Simulation summary

compound; symmetry; system; method; remark; result
monoclinic Mo3ReS8; Cm; freestanding sheet, 1 layer; optB86b-vdW; -; density of electronic states g(E) within roughly 0.2 eV on either side of the Fermi level 0.286 states/eV per atom
trigonal CrFe4S8Ti3; P-3m1; -; LDA; doubtful: it includes the strain energy of another functional's geometry; formation energy -0.91 eV per atom
monoclinic AlGaInN5Sc2; C2/m; -; SevenNet-l3i5 (machine-learned potential); -; B_0 200 GPa
TlScS2; P63/mmc; Hg substituting for Sc, under +1% of biaxial strain in the (0001) plane, 1 in 8; PBEsol; -; "a 3.766 Å; c 14.56 Å; average of the 6 shortest interatomic distances from the doping site 2.695 Å; ΔV/V (per-atom volumes) -0.573 %"
CdI2-type Se2Sn; -; freestanding sheet, 2 layers; LDA; -; cleavage energy E_cl 0.30 J/m2
monoclinic NbTa5; P2/m; (100) surface plane, 5.7 Å film; PET-OMAD-S (machine-learned potential); -; surface formation energy 2.82 J/m2
BaPd2As2; P2/m; neutral Ba vacancy, 30-atom cell; PBE; -; density of electronic states g(E) within roughly 0.4 eV on either side of the Fermi level 0.515 states/eV per atom
tetragonal Al2CoCu; P4/mmm; -; MACE-MPA-0 (machine-learned potential); -; formation energy -0.42 eV per atom